Calculated properties

AlSnO<sub>3</sub> in P-31m | HISS | computed smallest valence-to-conduction band gap at the same k-point: 4.275 eV | direction-averaged hole mass m<sub>h</sub> (harmonic mean): 0.530 m₀